Calculated properties

CH3CHI on Rh(111) in the presence of preadsorbed EtCp (1.9 ligands/nm²), simulation cell of 1.57 nm² in the surface plane by optB88-vdW//rev-vdW-DF2 (remark: the same calculation in rev-vdW-DF2 missed its lab check on clean surfaces) → formation energy (against CH4(g), HI(g) and H2(g)) 0.91 eV
Cp adsorbed on Co/Si-terminated CoSi(100) precovered with 15.4 Si per nm², simulation cell of 1.17 nm² in the surface plane by RPBE//rev-vdW-DF2 (remark: the same calculation in rev-vdW-DF2 missed its lab check on clean surfaces) → formation energy (against CH4(g) and H2(g)) 5.99 eV, change in adsorption energy from the clean surface (positive if weaker) -0.37 eV
oxygen vacancy (V_O) in amorphous tin zinc oxide with Sn:Zn = 1:1, mean over sites, E_F = E_CBM, vs. ½O2 by HSE06 (remark: a learned potential made the glass; not checked against measurements; some of its traps are shallow in r2SCAN, and may ionise in a larger cell) → formation energy (charge 0) 3.12 eV
atomic H adsorbed on Mo(110) precovered with 1.1 PhMe per nm², simulation cell of 1.75 nm² in the surface plane by optB88-vdW//rev-vdW-DF2 (remark: the same calculation in rev-vdW-DF2 missed its lab check on clean surfaces) → formation energy (against H2(g)) -0.69 eV
interstitial C near the interface of HfO2/SiO2 on Si(001) (model 2), 0.1 Å into the amorphous SiO2 from interface 3, the second interface of SiO2 with HfO2, bonded to 2 O + 1 Si at charge +2, bonded to 1 Hf + 1 O + 1 Si at charge -1, Fermi level at the VBM of Si, against graphite by r2SCAN (remark: one site in one model; includes a wider rearrangement of the stack; not checked against measurements) → formation energy (charge 0) 3.99 eV, formation energy (charge -1) 4.77 eV
Ni(CH3NC(CH3)NCH2)(Me-amd) adsorbed on Al-terminated Ni2Al3(10-11), Me-amd: N,N'-dimethylacetamidinate by optB88-vdW//rev-vdW-DF2 (remark: the same calculation in rev-vdW-DF2 missed its lab check) → formation energy (against Ni(s), CH4(g), NH3(g) and H2(g)) 4.33 eV
WO(C2H4)Cl3 on W(110) by RPBE//rev-vdW-DF2 (remark: the same calculation in rev-vdW-DF2 missed its lab check; some starts fell apart, so it may be short-lived) → formation energy (against W(s), CH4(g), HCl(g), H2O(g) and H2(g)) -1.35 eV
CHCCH(CH)O on Ir(100) by optB88-vdW//rev-vdW-DF2 (remark: the same calculation in rev-vdW-DF2 missed its lab check) → formation energy (against CH4(g), H2O(g) and H2(g)) 4.02 eV
BH2 adsorbed on Ru(0001) precovered with 23.6 B per nm², 1.02 nm² cell by r2SCAN+rVV10//rev-vdW-DF2 (remark: the same calculation in rev-vdW-DF2 missed its lab check on clean surfaces; the layer has a lower arrangement that the search missed; the search may have missed a lower arrangement of the layer) → formation energy (against BH3(g) and H2(g)) -1.87 eV, change in adsorption energy from the clean surface (positive if weaker) 0.68 eV
SiH2CH3 on Ni/Si-terminated NiSi(111) with preadsorbed acac (1.9 nm⁻²), 1.54 nm² cell, acac: acetylacetonate by optB88-vdW//rev-vdW-DF2 (remark: the same calculation in rev-vdW-DF2 missed its lab check on clean surfaces) → formation energy (against CH4(g), SiH4(g) and H2(g)) -0.55 eV
Al(CH3) adsorbed on Al/Cu-terminated θ-CuAl2(101) by r2SCAN+rVV10//rev-vdW-DF2 (remark: the same calculation in rev-vdW-DF2 missed its lab check) → formation energy (against Al(s), CH4(g) and H2(g)) 0.13 eV
substitutional F at the O site in a-InGaZnO with In:Ga:Zn = 1:3:2, on the oxygen site formerly bound to gallium at 1.85 Å, indium at 2.06 and 2.12 Å and zinc at 2.47 Å, Fermi energy at the conduction band edge, with respect to ½F2 and ½O2 by HSE06 (remark: a learned potential made the glass; not checked against measurements; one site in one model; it settled at another place or with other bonds) → formation energy (charge +1) -0.86 eV
O interstitial in amorphous In-Ga-Zn-O (In:Ga:Zn = 1:1:2), site hosting a peroxide anion at net defect charge 0, cation–O distances 1.93 Å (Ga) and 2.04 Å (Zn) for one atom, 1.89 Å (Ga) and 1.97 Å (Zn) for the other, electron chemical potential at the CBM, ½O2 reference state by HISS (remark: a learned potential made the glass; not checked against measurements, and a related check on crystals missed; a single hole may be bound too weakly; one site in one model) → formation energy (charge -1) -0.34 eV
interstitial H near the interface of Si3N4 with GaN of either polarity, 3.7 Å into the GaN from interface 1, the Ga face, (0001), of GaN against Si3N4, bonded to 1 N at charge +1, bonded to 2 Ga at charge -1, Fermi level at the VBM of GaN, against H2 molecules by HISS (remark: one site in one model; the H stays a proton, with its electrons on the stack's own atoms; not checked against measurements) → formation energy (charge 0) 2.55 eV
Hf on Si's site near the interface of HfO2 on Si(001), 2.7 Å into the Si from interface 2, the lower (001) face of Si against HfO2, at a site bonded to 4 Si, Fermi level at the VBM of Si, against hcp Hf and Si by r2SCAN (remark: one site in one model; not converged with the cell's size; not checked against measurements) → formation energy (charge +1) 2.24 eV, formation energy (charge 0) 2.03 eV
H* on Al/Ir-terminated IrAl(110) with 2.9 CH2CHCH2* per nm², simulation cell of 1.02 nm² in the surface plane by optB88-vdW//rev-vdW-DF2 (remark: the same calculation in rev-vdW-DF2 missed its lab check on clean surfaces) → formation energy (against H2(g)) -0.62 eV, change in adsorption energy from the clean surface (positive if weaker) -0.05 eV